Simulation summary

* cadmium mercury zinc sulfide CdHgZn2S4 (Cm, #8): Stillinger-Weber (force field) (remark: without LO-TO splitting) highest-frequency Γ mode without LO–TO splitting 448 cm⁻¹
* B20 PtAl, applied [110]–[001] shear of +1.5%: SevenNet-0 (machine-learned potential) energy difference ΔE with respect to the unstrained lattice 0.354 meV/atom, σ_shear 0.510 GPa
* intermetallic V2MoAu (P4/mmm, #123): r2SCAN basal-plane ρλ 8.452 10⁻¹⁶ Ω m²
* Hf2 N2 S1 (P-3m1, #164): PET-OMAD-S (machine-learned potential) bulk modulus B_0 173 GPa